Computed values

formula	symmetry	theory	G [GPa]	elastic modulus (E) [GPa]
trigonal K3Nb3V2O14	P-3m1	r²SCAN+rVV10	35	88
Ga2Zr4TiN3	R3m	PBE	96	240